## CoPt3 (space group Pm-3m), Be substituting for Co, 1 in 8
HSE06 results
substitution energy: 0.33 eV

## Ag7Cu3 (space group P4/mmm)
TASK results
density of states within about 0.2 eV of the Fermi level: 0.260 states/eV per atom

## Bi3SbTe6 (space group P21/m), (010) surface, 8.6 Å film
HSE06 results
remark: doubtful: it includes the strain energy of another functional's geometry
surface energy: 0.18 J/m2

## K2NiF4-type Ca2SiO4, Pd replacing Si, 1/5 substitution
r2SCAN results
theoretical gap between filled and empty levels: 2.151 eV

## CaCr2Se4 (space group P2/m)
r2SCAN+rVV10 results
largest spin moment on one atom: 3.082 μB

## Y5Fe2 (space group C2/c)
PBEsol results
formation energy: 0.01 eV/atom

## Li2UF8 (space group I4/mmm)
r2SCAN results
volume: 12.3 Å³/atom

## P2S3 (space group Pmn2_1), 2D sheet, 1L
HSE06+D3 results
theoretical band gap: 3.60 eV

## Hf3ZrSb2As2 (space group P3m1), neutral vacant Hf site (site 3 of 3), relative to the pure elements, supercell of 32 atoms
PET-OMat-S (machine-learned potential) results
formation energy: 1.46 eV

## In4GaP2As3 (space group C2)
HISS results
mean electron effective mass: 0.07 m_e

## Ba2PtPdGa6(11-20) surface (space group R-3m), film 13.1 angstroms in thickness
r2SCAN results
remark: doubtful: the cells may differ in a second way, such as a distortion that only some of them made, so their differences needn't come from the stated change
density of states within about 0.2 eV of the Fermi level: 0.305 states/eV per atom

## In3GaP4 (space group Pm-3m)
WC+SOC results
density of states within about 0.4 eV of the Fermi level: 0.468 states/eV per atom

## Mg2Sc2MnS6(110) surface (space group C2/m), film 10.4 angstroms in thickness
r2SCAN results
ionization energy: 5.33 eV

## Sc2CrF8 (space group C2/m), (110) surface, 5.1 Å film
r2SCAN+SOC results
remark: doubtful: it includes the strain energy of another functional's geometry
surface energy: 0.63 J/m2

## MgNi4As2(001) surface (space group P4_2/mnm), film 9.1 angstroms in thickness
SevenNet-l3i5 (machine-learned potential) results
surface energy: 1.20 J/m2

## Re2SSe3 (space group P-1), Br replacing Se (site 2 of 3), 1/18 substitution
PET-OMat-S+D3(BJ) (machine-learned potential) results
substitution energy: 0.16 eV

## CoCu3Al6 (space group P3m1), Zn replacing Al (site 6 of 6), 1/18 substitution
r2SCAN results
substitution energy: 0.09 eV

## LaCu6Si2 (space group P4/mmm)
HSE06 results
bulk modulus: 111 GPa

## Ag2ZnSnS4 (space group I-42m), As replacing Sn, 1/4 substitution
HSE06 results
theoretical widest gap near the Fermi level: 0.362 eV
theoretical gap between filled and empty levels: 0.000 eV

## Rb2TeO4 (space group I4/mmm), neutral F interstitial, relative to the pure elements, supercell of 35 atoms
r2SCAN results
formation energy: -0.10 eV

## CoPt7 (space group Fm-3m), Mn replacing Co, 1/4 substitution
PBEsol+DMFT results
largest lasting moment of a d shell in the paramagnet: 4.144 μB
largest instantaneous moment of a d shell: 4.221 μB

## HfNi2Si2 (space group I4/mmm), Li replacing Si, 10% Li-doped
r2SCAN+rVV10 results
density of states within about 0.4 eV of the Fermi level: 0.570 states/eV per atom

## HgTl2SnI4 (space group C2/m)
r2SCAN+D3(BJ)-ATM results
remark: doubtful: it includes the strain energy of another functional's geometry
formation energy: -0.73 eV/atom

## Ga3Al2Sb5 (space group C2)
HSE06 results
theoretical smallest direct gap: 1.427 eV
observed: Al0.4Ga0.6Sb (alloy, F-43m): band gap = 1.16 eV (300 K, cast ingot, p-type 8.6e17 to 2.8e18 cm-3, optical)